Calculated properties

Sr₂SnO₄ (strontium orthostannate) (P2₁/m), at 4 GPa by rigid-ion Morse (force field) -> volume 17 Å³ per atom
Zn₃InGaSe₆ (zinc indium gallium selenide) (R3m) by HSEsol (remark: doubtful: the cells may differ in a second way, such as a distortion that only some of them made, so their differences needn't come from the stated change) -> computed band gap 0.0 eV